{"formula": "BiInSn2O8", "sg": "Immm", "xc": "r2SCAN", "density [g/cm^3]": 7.49, "decomposition energy (negative if stable) [meV/atom]": 34, "cohesive energy per atom [eV atom⁻¹]": 4.40}
{"formula": "monoclinic Gd2MgBe2Si2O10", "sg": "No. 14", "xc": "r2SCAN", "density [g/cm^3]": 5.34, "decomposition energy (negative if stable) [meV/atom]": -23, "cohesive energy per atom [eV atom⁻¹]": 6.55}
{"formula": "tetragonal SrAu2O2", "sg": "No. 141", "xc": "r2SCAN", "density [g/cm^3]": 9.73, "decomposition energy (negative if stable) [meV/atom]": 158, "cohesive energy per atom [eV atom⁻¹]": 4.10}
{"formula": "HgAl2S4", "sg": "I-4", "xc": "r2SCAN", "density [g/cm^3]": 4.00, "decomposition energy (negative if stable) [meV/atom]": -32, "cohesive energy per atom [eV atom⁻¹]": 3.76, "experiment": "density = 4.11 g/cm³ (tetragonal, chalcopyrite type, X-ray density)"}
{"formula": "KLa3Te4", "sg": "I4/mmm", "xc": "r2SCAN+rVV10", "density [g/cm^3]": 5.76, "decomposition energy (negative if stable) [meV/atom]": 34, "cohesive energy per atom [eV atom⁻¹]": 4.71, "electronic DOS g(E_F) [per eV per atom]": 0.48}
{"formula": "tetragonal Nb5Ge3", "sg": "No. 140", "xc": "r2SCAN", "density [g/cm^3]": 8.43, "decomposition energy (negative if stable) [meV/atom]": -39, "cohesive energy per atom [eV atom⁻¹]": 6.01, "electronic DOS g(E_F) [per eV per atom]": 0.41, "experiment": "density = 8.55 g/cm³ (W5Si3 type, X-ray density)"}
{"formula": "tetragonal MgCoGe", "sg": "No. 129", "xc": "r2SCAN", "density [g/cm^3]": 5.69, "decomposition energy (negative if stable) [meV/atom]": -1, "cohesive energy per atom [eV atom⁻¹]": 3.65, "electronic DOS g(E_F) [per eV per atom]": 0.41}
{"formula": "orthorhombic WCo2Ru", "sg": "No. 63", "xc": "r2SCAN", "density [g/cm^3]": 13.44, "decomposition energy (negative if stable) [meV/atom]": 60, "cohesive energy per atom [eV atom⁻¹]": 5.89, "electronic DOS g(E_F) [per eV per atom]": 0.49}
{"formula": "monoclinic Ag3PaO4", "sg": "No. 12", "xc": "r2SCAN", "density [g/cm^3]": 8.59, "decomposition energy (negative if stable) [meV/atom]": 114, "cohesive energy per atom [eV atom⁻¹]": 4.95}
{"formula": "Cu4Al", "sg": "P213", "xc": "r2SCAN", "density [g/cm^3]": 7.66, "decomposition energy (negative if stable) [meV/atom]": 39, "cohesive energy per atom [eV atom⁻¹]": 3.96, "electronic DOS g(E_F) [per eV per atom]": 0.26}
{"formula": "CsY3Te4", "sg": "R3m", "xc": "r2SCAN+rVV10", "density [g/cm^3]": 5.61, "decomposition energy (negative if stable) [meV/atom]": 18, "cohesive energy per atom [eV atom⁻¹]": 4.59, "electronic DOS g(E_F) [per eV per atom]": 0.32}
{"formula": "cubic Na4Al3Ge20", "sg": "No. 223", "xc": "r2SCAN+rVV10", "density [g/cm^3]": 4.45, "decomposition energy (negative if stable) [meV/atom]": 20, "cohesive energy per atom [eV atom⁻¹]": 3.67, "electronic DOS g(E_F) [per eV per atom]": 0.19}
{"formula": "orthorhombic Cs2K2MgIn2As4", "sg": "No. 50", "xc": "r2SCAN+rVV10", "density [g/cm^3]": 4.30, "decomposition energy (negative if stable) [meV/atom]": 29, "cohesive energy per atom [eV atom⁻¹]": 2.72}
{"formula": "Cs2LaPd5As2", "sg": "I4/mmm", "xc": "r2SCAN", "density [g/cm^3]": 7.18, "decomposition energy (negative if stable) [meV/atom]": -7, "cohesive energy per atom [eV atom⁻¹]": 3.83, "electronic DOS g(E_F) [per eV per atom]": 0.23}
{"formula": "rhombohedral Pb3HgRu4O14", "sg": "No. 166", "xc": "r2SCAN", "density [g/cm^3]": 8.78, "decomposition energy (negative if stable) [meV/atom]": -2, "cohesive energy per atom [eV atom⁻¹]": 4.49, "electronic DOS g(E_F) [per eV per atom]": 0.29}
{"formula": "trigonal BiIn2Te3", "sg": "No. 164", "xc": "r2SCAN+rVV10", "density [g/cm^3]": 7.18, "decomposition energy (negative if stable) [meV/atom]": 54, "cohesive energy per atom [eV atom⁻¹]": 2.85, "electronic DOS g(E_F) [per eV per atom]": 0.43}
{"formula": "orthorhombic Ba2Ge2BN", "sg": "No. 40", "xc": "r2SCAN+rVV10", "density [g/cm^3]": 4.98, "decomposition energy (negative if stable) [meV/atom]": 25, "cohesive energy per atom [eV atom⁻¹]": 4.89, "electronic DOS g(E_F) [per eV per atom]": 0.15}
{"formula": "triclinic NbTeSeI2", "sg": "No. 2", "xc": "r2SCAN+rVV10", "density [g/cm^3]": 5.73, "decomposition energy (negative if stable) [meV/atom]": 15, "cohesive energy per atom [eV atom⁻¹]": 3.56}
{"formula": "MnGa3Nb11WO36", "sg": "P1", "xc": "r2SCAN", "density [g/cm^3]": 5.36, "decomposition energy (negative if stable) [meV/atom]": 82, "cohesive energy per atom [eV atom⁻¹]": 6.34}
{"formula": "In19As14Te7", "sg": "P31m", "xc": "r2SCAN+rVV10", "density [g/cm^3]": 5.60, "decomposition energy (negative if stable) [meV/atom]": 41, "cohesive energy per atom [eV atom⁻¹]": 3.11, "electronic DOS g(E_F) [per eV per atom]": 0.13}
{"formula": "tetragonal Sc6GeN5", "sg": "No. 99", "case": "nonmagnetic calculation", "xc": "r2SCAN", "density [g/cm^3]": 4.25, "cohesive energy per atom [eV atom⁻¹]": 6.10, "electronic DOS g(E_F) [per eV per atom]": 0.289}
{"formula": "orthorhombic Sm(HSeO3)(SeO3)·2H2O", "sg": "No. 19", "xc": "r2SCAN+rVV10", "density [g/cm^3]": 3.88, "decomposition energy (negative if stable) [meV/atom]": 6}
{"formula": "Hf5N4", "sg": "I4/m", "xc": "r2SCAN", "density [g/cm^3]": 13.62, "decomposition energy (negative if stable) [meV/atom]": 43, "cohesive energy per atom [eV atom⁻¹]": 7.37, "electronic DOS g(E_F) [per eV per atom]": 0.44}
{"formula": "Nb5SbSe3", "sg": "Cm", "xc": "r2SCAN+rVV10", "density [g/cm^3]": 7.86, "decomposition energy (negative if stable) [meV/atom]": 48, "cohesive energy per atom [eV atom⁻¹]": 5.69, "electronic DOS g(E_F) [per eV per atom]": 0.43}
{"formula": "trigonal Y7Sb3Se6", "sg": "No. 162", "xc": "r2SCAN+rVV10", "density [g/cm^3]": 5.22, "decomposition energy (negative if stable) [meV/atom]": 32, "cohesive energy per atom [eV atom⁻¹]": 5.30}
{"formula": "cubic SrCe2O4", "sg": "No. 227", "xc": "r2SCAN", "density [g/cm^3]": 5.42, "decomposition energy (negative if stable) [meV/atom]": 43, "cohesive energy per atom [eV atom⁻¹]": 6.43}
{"formula": "monoclinic Rb4La4HfOsTa6O28", "sg": "No. 8", "xc": "r2SCANh", "density [g/cm^3]": 6.92}
{"formula": "hexagonal CsHf5Ta2N8", "sg": "No. 187", "xc": "r2SCAN", "density [g/cm^3]": 12.39, "decomposition energy (negative if stable) [meV/atom]": 131, "cohesive energy per atom [eV atom⁻¹]": 6.94, "electronic DOS g(E_F) [per eV per atom]": 0.24}
{"formula": "orthorhombic Ba3AuI5", "sg": "No. 62", "xc": "r2SCAN+rVV10", "density [g/cm^3]": 5.80, "cohesive energy per atom [eV atom⁻¹]": 3.80}
{"formula": "monoclinic Si9O4N6", "sg": "No. 4", "xc": "r2SCAN", "density [g/cm^3]": 2.62, "decomposition energy (negative if stable) [meV/atom]": 69, "cohesive energy per atom [eV atom⁻¹]": 5.94}
{"formula": "Magnéli phase V5O9", "xc": "r2SCAN", "density [g/cm^3]": 4.74, "decomposition energy (negative if stable) [meV/atom]": -1, "cohesive energy per atom [eV atom⁻¹]": 6.16, "electronic DOS g(E_F) [per eV per atom]": 0.27}
{"formula": "orthorhombic Co4GeB", "sg": "No. 62", "xc": "r2SCAN", "density [g/cm^3]": 8.60, "decomposition energy (negative if stable) [meV/atom]": 83, "cohesive energy per atom [eV atom⁻¹]": 4.88, "electronic DOS g(E_F) [per eV per atom]": 0.49}